(211) HfZn₂Al surface (space group P4/mmm); r2SCAN; work function φ 3.98 eV
AlZr6N4 (space group Cmcm); r2SCAN; net spin moment 0.00 μB/atom
KSnSb (space group P6₃mc); r²SCAN+rVV10; net spin moment 0.00 μB/atom
(001) LaCCl surface (space group C2/m); r2SCAN; surface energy 0.02 J/m²
AgCd₂AlTe₄ (space group I-42m); r²SCAN+rVV10 (remark: no self-trapped carrier was found); self-trapped hole (STH) binding energy 0.00 eV
brownmillerite-type Sr₂In₂O₅, neutral vacancy on the O sublattice (VO), O-rich; r2SCAN; energy of formation 3.40 eV
Pb₇ZnTi₈O₂₄ (space group Pm); B3LYP; atomic volume 14.2 Å³/atom
TlSe-type InGaTe₂; HSE06; calculated minimum direct band gap 0.23 eV; calculated energy gap including spin-orbit interaction 0.20 eV
CdBe4Te5 (space group I-4m2); HSE06; calculated minimum direct band gap 2.50 eV; calculated energy gap including spin-orbit interaction 2.23 eV
Ni₃ZnB₂ (space group C2/m), interstitial H atom (Hᵢ); r2SCAN; binding energy of an extra hydrogen atom to the host lattice -0.45 eV; volume change on inserting one H atom 2.6 Å^3; ΔM_tot of the cell on adding one H atom 0.00 μB
ScAl₃N₄ (space group Cm), N-site Ge (GeN); the study of a defect (r²SCAN, along one configuration coordinate); full width at half-maximum (FWHM) of the defect-related PL band at 300 K 0.53 eV; defect electron-phonon coupling strength (Huang-Rhys S) 8.7
LaNd₃Ga₄O₁₂ (space group Pm); r2SCAN; modulus of rigidity 90 GPa; E-modulus 232 GPa
La₂AuSi₃ (space group Fmmm); r2SCAN; ΔE_f -0.91 eV per atom
Hf3InC (space group Pm-3m), no spin; r2SCAN; modulus of rigidity 83.1 GPa; E-modulus 211 GPa
(101) Pd₅GaAs surface (space group P4/mmm); r2SCAN; surface energy 1.33 J/m²
(10-17) SrPm₄S₅ surface (space group R-3m); r2SCAN; surface energy 0.77 J/m²